Relaxed structures from a DFT study of Be on In's site at the In core of the Lomer edge dislocation in InP (F-43m)

They can include metastable forms and reference structures, such as a clean host or a free molecule. Learned potentials proposed many of the starting structures, and made any amorphous part.

The defect in the dipole's cell (BeIn279P280, charge -1), relaxed in r2SCAN:
560
Lattice="20.6708 -20.9767 -2.0937 20.6722 20.9767 2.0832 0 0 16.707" pbc="T T T"
In 20.715 -18.76 -0.006
P 22.873 -17.26 -0.007
P 18.735 -17.21 -0.006
In 21.271 -12.776 -0.007
In 25.413 -12.812 -0.014
In 17.211 -12.645 -0.004
In 13.132 -12.444 -0.004
P 27.586 -11.385 -0.02
P 23.358 -11.269 -0.008
P 19.289 -11.204 -0.005
P 11.021 -11.093 -0.003
P 15.234 -11.097 -0.003
In 8.95 -6.912 -0.004
In 13.094 -6.912 -0.002
In 17.189 -6.828 -0.003
In 21.199 -6.739 -0.006
In 25.359 -6.744 -0.008
In 29.583 -6.664 -0.01
In 33.805 -6.664 -0.011
P 11.021 -5.534 -0.003
P 6.931 -5.43 -0.004
P 15.112 -5.43 -0.002
P 19.125 -5.223 -0.005
P 23.24 -5.227 -0.006
P 27.416 -5.18 -0.007
P 35.971 -5.18 -0.009
P 31.694 -5.066 -0.009
In 9.652 -1.208 -0.002
In 12.392 -1.208 -0.002
In 1.58 -0.761 -0.001
In 5.747 -0.825 -0.002
In 16.296 -0.825 -0.004
In 20.464 -0.761 -0.005
In 24.68 -0.734 -0.006
In 38.708 -0.734 -0.01
In 28.965 -0.648 -0.008
In 34.423 -0.648 -0.009
P 11.022 3.399 1.866
In 8.592 2.079 2.046
In 13.452 2.079 2.045
In 8.978 7.93 2.024
In 13.067 7.93 2.023
P 20.237 -20.208 2.082
In 23.131 -15.785 2.081
In 19.006 -15.742 2.083
P 21.114 -14.251 2.083
P 25.285 -14.316 2.08
P 17.119 -14.08 2.085
In 19.299 -9.754 2.083
In 23.369 -9.765 2.079
In 27.561 -9.826 2.066
In 11.022 -9.687 2.085
In 15.219 -9.69 2.085
P 8.92 -8.321 2.085
P 13.123 -8.321 2.086
P 17.275 -8.253 2.085
P 25.463 -8.269 2.077
P 21.318 -8.22 2.082
P 29.625 -8.218 2.077
In 11.022 -4.12 2.084
In 7.065 -4.008 2.083
In 14.979 -4.008 2.086
In 18.889 -3.756 2.083
In 23.012 -3.739 2.082
In 27.26 -3.666 2.08
In 36.128 -3.667 2.079
In 31.694 -3.516 2.079
P 9.073 -2.571 2.082
P 12.97 -2.571 2.083
P 5.261 -2.267 2.084
P 16.782 -2.266 2.081
P 20.878 -2.218 2.083
P 25.045 -2.207 2.082
P 38.343 -2.207 2.078
P 29.364 -2.117 2.081
P 34.025 -2.118 2.079
In 4.239 2.192 2.085
In 17.806 2.192 2.08
In 22 2.217 2.082
In 26.099 2.252 2.082
In 37.29 2.252 2.078
In 29.917 2.76 2.08
In 33.471 2.76 2.08
P 6.481 3.614 2.078
P 15.563 3.613 2.074
P 19.843 3.717 2.082
P 23.98 3.766 2.082
P 27.808 4.072 2.081
P 35.579 4.072 2.08
P 31.694 4.474 2.081
In 17.302 8.164 2.075
In 21.445 8.201 2.081
In 25.504 8.331 2.081
In 29.583 8.532 2.08
P 11.022 9.583 2.079
P 15.13 9.592 2.072
P 19.358 9.707 2.082
P 23.427 9.773 2.081
P 27.481 9.879 2.08
In 25.527 14.148 2.08
In 17.357 14.232 2.083
In 21.516 14.238 2.082
P 19.476 15.749 2.083
P 23.591 15.754 2.082
P 7.963 0.654 4.135
P 14.081 0.654 4.133
In 11.022 4.791 4.092
In 20.708 -18.763 4.171
P 22.863 -17.261 4.17
P 18.731 -17.21 4.172
In 21.265 -12.775 4.171
In 25.399 -12.811 4.168
In 17.209 -12.644 4.173
In 13.131 -12.443 4.174
P 27.558 -11.356 4.169
P 23.349 -11.265 4.171
P 19.285 -11.202 4.173
P 11.022 -11.092 4.175
P 15.233 -11.095 4.174
In 8.95 -6.911 4.173
In 13.093 -6.91 4.174
In 17.188 -6.828 4.173
In 21.2 -6.739 4.17
In 25.36 -6.746 4.165
In 29.583 -6.664 4.165
In 33.805 -6.665 4.165
P 11.021 -5.531 4.173
P 6.932 -5.429 4.172
P 15.112 -5.429 4.174
P 19.125 -5.223 4.171
P 23.241 -5.229 4.169
P 27.417 -5.18 4.168
P 35.97 -5.181 4.166
P 31.694 -5.068 4.167
In 9.653 -1.211 4.168
In 12.391 -1.211 4.169
In 1.58 -0.762 4.175
In 5.753 -0.823 4.164
In 16.291 -0.822 4.162
In 20.464 -0.763 4.171
In 24.68 -0.735 4.17
In 38.707 -0.735 4.166
In 28.965 -0.649 4.169
In 34.422 -0.649 4.168
P 3.764 0.742 4.172
P 18.28 0.742 4.167
P 22.479 0.768 4.17
P 26.697 0.828 4.17
P 36.691 0.828 4.167
P 30.577 1.376 4.169
P 32.811 1.376 4.168
In 6.663 5.097 4.168
In 15.381 5.096 4.164
In 19.585 5.191 4.17
In 23.71 5.234 4.17
In 27.696 5.508 4.17
In 35.692 5.509 4.168
In 31.694 5.829 4.169
P 8.923 6.437 4.169
P 13.121 6.436 4.167
P 17.43 6.661 4.17
P 21.602 6.725 4.171
P 25.596 6.896 4.17
P 29.588 7.138 4.17
P 33.799 7.138 4.168
In 11.023 11.144 4.162
In 15.156 11.151 4.158
In 19.348 11.211 4.169
In 23.417 11.222 4.169
In 27.496 11.286 4.169
P 17.253 12.707 4.168
P 25.441 12.724 4.169
P 13.091 12.758 4.17
P 21.398 12.756 4.17
In 19.705 17.237 4.171
In 23.827 17.221 4.17
P 21.838 18.759 4.17
In 8.517 2.007 6.25
In 13.528 2.007 6.248
P 11.022 3.218 6.23
P 20.232 -20.209 6.26
In 23.127 -15.787 6.259
In 19.005 -15.743 6.26
P 21.113 -14.251 6.26
P 25.282 -14.316 6.259
P 17.119 -14.08 6.261
In 19.297 -9.753 6.261
In 23.364 -9.762 6.259
In 27.55 -9.808 6.258
In 11.022 -9.685 6.263
In 15.218 -9.688 6.263
P 8.921 -8.318 6.263
P 13.122 -8.318 6.264
P 17.273 -8.25 6.262
P 25.454 -8.26 6.259
P 21.314 -8.217 6.261
P 29.623 -8.213 6.258
In 11.022 -4.115 6.258
In 7.065 -4.007 6.259
In 14.979 -4.007 6.263
In 18.888 -3.755 6.258
In 23.014 -3.742 6.259
In 27.261 -3.669 6.258
In 36.127 -3.669 6.256
In 31.694 -3.518 6.257
P 9.071 -2.566 6.257
P 12.972 -2.566 6.258
P 5.262 -2.264 6.255
P 16.782 -2.264 6.252
P 20.88 -2.219 6.259
P 25.046 -2.209 6.258
P 38.341 -2.208 6.255
P 29.363 -2.119 6.258
P 34.024 -2.119 6.256
In 4.22 2.183 6.264
In 17.825 2.183 6.259
In 22.008 2.214 6.259
In 26.102 2.251 6.259
In 37.286 2.251 6.255
In 29.918 2.759 6.258
In 33.471 2.76 6.256
P 6.463 3.608 6.262
P 15.582 3.608 6.258
P 19.853 3.716 6.259
P 23.985 3.766 6.259
P 27.81 4.071 6.258
P 35.578 4.072 6.256
P 31.694 4.473 6.257
In 8.947 7.994 6.255
In 13.098 7.994 6.253
In 17.317 8.166 6.258
In 21.451 8.201 6.259
In 25.507 8.332 6.258
In 29.584 8.533 6.258
P 11.023 9.598 6.261
P 15.158 9.62 6.26
P 19.367 9.711 6.26
P 23.431 9.775 6.259
P 27.483 9.881 6.258
In 25.528 14.149 6.257
In 17.356 14.23 6.256
In 21.516 14.237 6.258
P 19.475 15.748 6.258
P 23.59 15.754 6.257
In 20.708 -18.763 8.349
P 22.862 -17.261 8.348
P 18.731 -17.21 8.349
In 21.265 -12.775 8.349
P 27.558 -11.356 8.348
P 23.349 -11.265 8.348
P 19.285 -11.202 8.349
In 21.197 -6.737 8.349
In 29.582 -6.664 8.349
In 33.804 -6.664 8.349
P 6.932 -5.426 8.35
P 19.123 -5.219 8.349
P 23.24 -5.228 8.349
P 27.416 -5.18 8.348
P 35.97 -5.18 8.346
P 31.693 -5.067 8.347
In 16.31 -0.839 8.349
In 20.471 -0.765 8.348
In 24.683 -0.736 8.347
In 38.704 -0.736 8.343
In 28.966 -0.65 8.346
In 34.421 -0.65 8.345
P 14.104 0.628 8.35
P 18.289 0.738 8.348
P 22.483 0.768 8.348
P 26.699 0.827 8.347
P 36.689 0.828 8.344
P 30.578 1.375 8.346
P 32.812 1.376 8.345
In 15.387 5.096 8.349
In 19.589 5.19 8.348
In 23.711 5.233 8.348
In 27.697 5.508 8.346
In 35.692 5.509 8.345
In 31.694 5.829 8.346
P 17.433 6.66 8.349
P 21.604 6.725 8.348
P 25.597 6.896 8.346
P 29.588 7.138 8.346
P 33.799 7.138 8.345
In 15.167 11.168 8.35
In 19.353 11.214 8.349
In 23.42 11.224 8.347
In 27.498 11.288 8.346
P 17.262 12.716 8.349
P 25.443 12.727 8.346
P 21.401 12.759 8.348
In 19.702 17.235 8.348
In 23.828 17.222 8.344
P 21.836 18.757 8.346
In 25.399 -12.811 8.35
In 17.209 -12.644 8.35
In 13.131 -12.444 8.351
P 11.022 -11.092 8.351
P 15.232 -11.095 8.351
In 8.952 -6.907 8.351
In 13.092 -6.907 8.352
In 17.188 -6.826 8.351
In 25.36 -6.746 8.351
P 11.021 -5.523 8.351
P 15.112 -5.426 8.352
In 9.652 -1.218 8.35
In 12.392 -1.218 8.351
In 1.573 -0.765 8.352
In 5.733 -0.839 8.352
P 7.94 0.628 8.351
P 3.755 0.738 8.353
In 11.022 4.791 8.35
In 6.658 5.096 8.353
P 8.922 6.437 8.352
P 13.123 6.437 8.35
In 11.023 11.155 8.351
P 13.093 12.763 8.35
P 20.236 -20.208 10.438
In 23.131 -15.785 10.438
In 19.007 -15.742 10.437
P 21.114 -14.252 10.437
P 25.285 -14.316 10.438
P 17.12 -14.08 10.438
In 19.298 -9.754 10.438
In 23.368 -9.764 10.439
In 11.022 -9.685 10.439
In 15.218 -9.689 10.439
P 8.921 -8.318 10.438
P 13.122 -8.318 10.439
P 17.274 -8.251 10.439
P 25.463 -8.269 10.44
P 21.317 -8.219 10.437
P 29.625 -8.218 10.438
In 11.022 -4.115 10.443
In 7.065 -4.006 10.439
In 14.979 -4.006 10.442
In 18.888 -3.754 10.44
In 23.012 -3.74 10.437
In 27.26 -3.667 10.436
In 36.126 -3.666 10.434
In 31.693 -3.516 10.435
P 9.072 -2.565 10.443
P 12.972 -2.566 10.444
P 5.262 -2.264 10.449
P 16.781 -2.263 10.447
P 20.878 -2.218 10.439
P 25.044 -2.208 10.436
P 38.341 -2.207 10.433
P 29.362 -2.118 10.435
P 34.023 -2.117 10.434
In 4.22 2.183 10.443
In 17.825 2.183 10.438
In 22.008 2.214 10.437
In 26.102 2.25 10.435
In 37.286 2.252 10.432
In 29.918 2.758 10.434
In 33.471 2.76 10.434
P 6.463 3.609 10.444
P 15.581 3.608 10.44
P 19.853 3.716 10.438
P 23.985 3.766 10.436
P 27.811 4.07 10.434
P 35.579 4.073 10.433
P 31.694 4.473 10.434
In 8.947 7.994 10.449
In 13.098 7.994 10.447
In 17.317 8.166 10.44
In 21.452 8.201 10.437
In 25.507 8.332 10.435
In 29.584 8.533 10.434
P 11.022 9.598 10.441
P 15.158 9.62 10.439
P 19.367 9.711 10.437
P 23.431 9.775 10.435
P 27.483 9.881 10.434
In 17.356 14.231 10.442
In 21.518 14.24 10.437
In 25.528 14.151 10.435
P 19.476 15.749 10.438
P 23.592 15.757 10.436
In 27.561 -9.826 10.45
In 8.517 2.007 10.453
In 13.528 2.007 10.451
P 11.022 3.219 10.47
In 20.715 -18.76 12.526
P 22.873 -17.26 12.526
P 18.735 -17.21 12.526
In 21.271 -12.776 12.526
In 25.413 -12.812 12.532
In 17.211 -12.644 12.527
In 13.132 -12.444 12.527
P 27.587 -11.385 12.536
P 23.358 -11.269 12.526
P 19.289 -11.204 12.526
P 11.022 -11.093 12.527
P 15.234 -11.096 12.527
In 8.95 -6.91 12.527
In 13.093 -6.91 12.528
In 17.188 -6.827 12.528
In 21.199 -6.739 12.526
In 25.359 -6.745 12.525
In 29.582 -6.664 12.525
In 33.804 -6.664 12.524
P 11.021 -5.53 12.529
P 6.932 -5.428 12.527
P 15.112 -5.429 12.53
P 19.125 -5.223 12.527
P 23.24 -5.227 12.525
P 27.416 -5.18 12.524
P 35.97 -5.18 12.522
P 31.693 -5.066 12.523
In 9.653 -1.21 12.533
In 12.391 -1.211 12.534
In 1.58 -0.762 12.531
In 5.753 -0.822 12.539
In 16.29 -0.822 12.536
In 20.463 -0.762 12.527
In 24.679 -0.735 12.525
In 38.707 -0.734 12.521
In 28.965 -0.648 12.523
In 34.422 -0.648 12.522
P 3.764 0.742 12.535
P 18.279 0.742 12.53
P 22.478 0.769 12.526
P 26.697 0.828 12.525
P 36.691 0.829 12.521
P 30.578 1.375 12.523
P 32.812 1.377 12.523
In 6.664 5.097 12.538
In 15.381 5.097 12.534
In 19.585 5.192 12.527
In 23.71 5.233 12.524
In 27.696 5.508 12.522
In 35.693 5.509 12.522
In 31.694 5.829 12.522
P 8.924 6.437 12.534
P 13.121 6.436 12.533
P 17.43 6.661 12.528
P 21.602 6.725 12.525
P 25.596 6.895 12.523
P 29.588 7.137 12.522
P 33.799 7.138 12.522
In 11.023 11.144 12.54
In 15.155 11.151 12.542
In 19.348 11.212 12.528
In 23.417 11.223 12.524
In 27.497 11.288 12.522
P 17.253 12.707 12.531
P 25.442 12.726 12.523
P 13.091 12.758 12.531
P 21.398 12.757 12.525
In 19.704 17.237 12.526
In 23.828 17.222 12.526
P 21.837 18.759 12.526
P 7.962 0.653 12.567
P 14.082 0.653 12.565
In 11.022 4.79 12.611
P 20.236 -20.207 14.614
In 23.159 -15.783 14.613
In 19.017 -15.741 14.614
P 21.132 -14.256 14.613
P 25.33 -14.33 14.612
P 17.126 -14.082 14.615
In 19.299 -9.754 14.614
In 23.368 -9.764 14.613
In 27.555 -9.822 14.612
In 11.022 -9.686 14.616
In 15.219 -9.69 14.615
P 8.92 -8.321 14.615
P 13.122 -8.321 14.616
P 17.274 -8.252 14.615
P 25.46 -8.266 14.612
P 21.317 -8.22 14.614
P 29.624 -8.218 14.611
In 11.022 -4.12 14.618
In 7.065 -4.007 14.616
In 14.979 -4.008 14.619
In 18.889 -3.755 14.615
In 23.012 -3.739 14.613
In 27.26 -3.666 14.612
In 36.127 -3.666 14.61
In 31.693 -3.516 14.611
P 9.074 -2.57 14.619
P 12.97 -2.571 14.62
P 5.261 -2.266 14.62
P 16.782 -2.266 14.617
P 20.878 -2.218 14.614
P 25.044 -2.207 14.613
P 38.342 -2.207 14.609
P 29.363 -2.118 14.611
P 34.024 -2.117 14.61
In 4.239 2.192 14.622
In 17.805 2.192 14.617
In 22 2.217 14.614
In 26.098 2.252 14.613
In 37.29 2.253 14.61
In 29.917 2.759 14.611
In 33.472 2.761 14.611
P 6.482 3.613 14.628
P 15.562 3.613 14.624
P 19.842 3.717 14.615
P 23.98 3.766 14.613
P 27.809 4.071 14.611
P 35.58 4.073 14.611
P 31.694 4.473 14.611
In 17.303 8.164 14.622
In 21.445 8.201 14.614
In 25.504 8.332 14.611
In 29.583 8.532 14.611
P 11.022 9.583 14.623
P 15.129 9.592 14.627
P 19.358 9.708 14.615
P 23.427 9.773 14.612
P 27.481 9.88 14.61
In 25.528 14.149 14.611
In 17.357 14.232 14.616
In 21.516 14.238 14.613
P 19.476 15.749 14.614
P 23.59 15.754 14.613
In 8.593 2.078 14.655
In 13.451 2.078 14.653
In 8.979 7.929 14.679
In 13.066 7.929 14.677
P 11.022 3.398 14.836
P 7.95 0.644 16.705
P 14.094 0.644 16.703
P 3.762 0.743 16.707
P 18.282 0.743 16.702
P 22.479 0.769 16.701
P 26.697 0.828 16.701
P 36.691 0.829 16.697
P 30.577 1.376 16.699
P 32.811 1.377 16.699
Be 11.023 4.806 16.707
In 6.758 5.118 16.706
In 15.287 5.118 16.702
In 19.556 5.194 16.702
In 23.699 5.235 16.701
In 27.692 5.509 16.699
In 35.696 5.51 16.699
In 31.694 5.829 16.699
P 9.119 6.286 16.706
P 12.926 6.286 16.704
P 17.385 6.647 16.702
P 21.584 6.721 16.701
P 25.59 6.894 16.7
P 29.586 7.136 16.699
P 33.801 7.137 16.699
In 11.023 11.144 16.705
In 15.161 11.154 16.703
In 19.348 11.212 16.702
In 23.417 11.223 16.7
In 27.496 11.286 16.699
P 17.256 12.711 16.703
P 25.441 12.724 16.699
P 13.092 12.759 16.704
P 21.398 12.757 16.701
In 19.704 17.238 16.702
In 23.827 17.221 16.701
P 21.837 18.759 16.702
